First-principles data

Compound	System	Theory	Remark	Stable charge with the Fermi level at the VBM of amorphous Al2O3 [e]	Stable charge with the Fermi level at the CBM of amorphous Al2O3 [e]
O_i point defect near the interface of a-Al2O3 on a-SiO2	inside the amorphous Al2O3 film, 2.7 Å off interface 1, 0 state bonded to 1 aluminum and 1 silicon, -2 state bonded to 3 aluminum	HISS	one site in one model; shallow levels aren't counted; includes a wider rearrangement of the stack; the defect moves or rebonds away from this site	0.00	-2